First-principles data

formula	space group	method	calculated band gap [eV]
Gd2AlGe6	C2/m, #12	r2SCAN	0.0
Cs2TlF5	P4/mmm, #123	G0W0 with spin-orbit coupling	6.8
NaAgPdBr6	R3, #146	HSE06	1.4
Cs2V2ClF5	Amm2, #38	r2SCAN+U	3.0